DFT results

FER zeolite (SiO2) at 8 bar and 298 K by PBE-D3(BJ) -> E − E_quartz 10.3 kJ/mol per T